Calculated properties

[MACE-MPA-0 (machine-learned potential)] NiPdSi2 (Pmc21, orthorhombic): ΔE_f = -0.52 eV/atom
[r2SCAN] Co4ZrTaSi4 (Cmmm): average distance d_avg from Ta to the 16 nearest atoms = 2.924 Å
[SCAN+rVV10] cubic AsB, +2% uniaxial strain along [001]: elastic strain energy = 4.481 meV atom⁻¹, stress along the uniaxial loading direction (positive for tension) = 5.333 GPa
[HSE06+D3(BJ)] I6TiV (P-31m, trigonal), on the lattice of ZrVI6: computed E_gap = 1.05 eV
[r2SCAN] BaRhPO6 (P312): maximum local spin moment = 0.957 μ_B
[vdW-DF3-opt1] GaHgI4 (P-1, triclinic): computed E_gap = 1.71 eV
[r2SCAN] Rb2TeS2 (Cmc21): volume = 33.0 Å^3/atom
[HSE06] NiAs-type SnCu (P63/mmc) (remark: without LO-TO splitting): highest optical phonon frequency at Γ = 225 cm-1
[SevenNet-l3i5 (machine-learned potential)] GeNa2PbSe4 (Cm, monoclinic), +0.75% biaxial strain in the (010) plane: elastic strain energy = 0.165 meV atom⁻¹, average in-plane stress (tensile positive) = 0.137 GPa
[HSEsol] Ni3PdSi8 (Pm-3m): computed E_gap = 0.00 eV
[HSE06] Ba2STe (R-3m): computed E_gap = 2.38 eV
[EAM (force field)] AgCu5 (P4/mmm, tetragonal): arithmetic mean of the Voigt and Reuss shear moduli = 28.56 GPa, polycrystalline Young's modulus (Hill) = 78.79 GPa, elastic stiffness c11 = 139.9 GPa, elastic stiffness c12 = 69.49 GPa, elastic stiffness c13 = 113.8 GPa, elastic stiffness c33 = 164.6 GPa
[r²SCAN+SOC] LaGa6Pd (P4/mmm): volume = 18.9 Å^3/atom
[HSE06] O4RhTa (I41md, tetragonal) (remark: doubtful: it includes the strain energy of another functional's geometry): ΔE_f = -2.11 eV/atom
[PBEsol] CMoN3Zr3 (Amm2, orthorhombic): ΔE_f = -1.33 eV/atom
[LDA] AlInScY (P4mm, tetragonal): density of states within about 0.2 eV of the Fermi energy = 0.483 states/eV per atom, ⟨v_F⟩ = 3.178 10⁵ m/s
[PBEsol] AlGa2InSb4 (P-42m, tetragonal), -1% biaxial strain in the (001) plane: computed E_gap = 0.16 eV
[r2SCAN] ordered Ga0.6Al0.4N (I-4m2, tetragonal): lowest zone-center optical phonon frequency (negative if imaginary) = 141.1 cm-1
[optB88-vdW] Cu3Rh2 (R-3m, rhombohedral), +0.5% biaxial strain in the (0001) plane: density of states within about 0.2 eV of the Fermi energy = 0.897 states/eV per atom
[HISS] α-SSn, +3% biaxial strain in the (001) plane, other dimensions held: computed E_g^dir = 2.295 eV, elastic strain energy = 8.867 meV atom⁻¹, average in-plane stress (tensile positive) = 1.704 GPa [measured: unstrained SSn (orthorhombic, Pnma): smallest direct gap 1.3 eV (bulk)]
[HSE06] Ir4Ga4AlB (C2/m): volume = 14.5 Å^3/atom
[PBEsol] Ag4Nb (I4/m, tetragonal), -3% biaxial strain in the (001) plane, other dimensions held (remark: without LO-TO splitting): highest optical phonon frequency at Γ = 215 cm-1
[PBE0] BaCa2SeO6 (R-3): Debye temperature (elastic) = 444.5 K
[PET-OMat-S (machine-learned potential)] CoGe2IrLa2 (P-4m2, tetragonal): frequency of the highest optical mode at Γ in the computed cell = 239.7 cm-1, mixing energy relative to LaCoGe and LaIrGe in the P4/nmm structure = 19.66 meV atom⁻¹